DFT results

T-phase (P4mm) PbZr0.5Ti0.5O3 (001) layer between two grounded Au (001) contacts, 16 cation planes thick, ending in (Zr,Ti)O2 below and PbO above, ordered alloy, fcc Au strained to fit the film, abrupt single-domain model by r2SCAN+rVV10 (remark: not checked against measurements) => energy of the up-polarized state relative to the down-polarized state -0.64 J/m2, voltage on the top electrode that equalizes the depths of the two ferroelectric wells, to first order 0.46 V